r2SCAN gives a S substitutional on C in 4H-SiC (No. 186) (C_h site, net magnetic moment 1 μB when the charge is +1 and 0 μB when it is 0) a mass-weighted displacement ΔQ between the charge states (+1/0) of 1.14 amu^½ Å and a largest displacement of an atom between the charge states (+1/0) of 0.17 Å.
PBEsol ΔSCF on r²SCAN+rVV10 geometries gives a C atom (bonded to H, 2 C and Ru; one of 4 alike) of intact adsorbed tricarbonyl(1,3-cyclohexadiene)ruthenium on Ru(0001) with one hcp-bound O atom per four top-layer Ru atoms (2×2 periodicity) (coverage 0.99 × 10¹⁴ cm⁻²) (remark: not checked against measurements) a core-level C 1s binding-energy shift (relative to C bonded to H, 2 C and Ru in gaseous Ru(chd)(CO)3, 1.43, 1.51 and 2.22 Å from its heavy neighbours, after adding the adsorbate-free surface's work function) of -0.89 eV.
transition-state theory on ωB97M-V//r²SCAN+rVV10 predicts that the reaction HfCp2Me2 → Hf(C5H5)2Me* + Me* (HfCp2Me2 = bis(cyclopentadienyl)dimethylhafnium) on amorphous HfO2 film surface with an areal OH density of 6.7/nm² (1.19 nm² slab cell, gas phase at 10 Pa) (remark: r2SCAN+rVV10 missed its lab check on sticking probabilities; a lower path may exist; one patch of a glass that a learned potential made; the product can fall back, so it assumes a further step that takes 1 s; with estimated vibrations) has a log10 of the net rate per site in s⁻¹, ignoring competing reactions (150 °C) of -4.3, a log10 of the net rate per site in s⁻¹, ignoring competing reactions (250 °C) of -4.9, a log10 of the net rate per site in s⁻¹, ignoring competing reactions (350 °C) of -6.6 and a log10 of the net rate per site in s⁻¹, ignoring competing reactions (450 °C) of -7.9.
HSE06 on r²SCAN geometries predicts that an In atom (bonded to 4 O; 2.18 Å from the defect) at an O vacancy (charge 0; the missing O was bonded to 1 In, 1 Ga and 1 Zn; nearest metals Ga at 1.4 Å, Zn at 1.8 Å, In at 2.2 Å, Zn at 3.0 Å and In at 3.5 Å) in low-density amorphous InGaZnO4 (5.24 g/cm³) (remark: such values missed their lab check, which had only other elements; a learned potential made the glass) has a quadrupole coupling C_Q of ¹¹⁵In of 296 MHz.